Simulation summary

DFT-PBEsol gives Pd₃S₂ [R32, rhombohedral] a volume of 16.7 Å³ per atom.
HSEsol gives the MnGaB (110) surface [Cmmm, orthorhombic] (5.5 Å film) a computed band gap of 0.00 eV.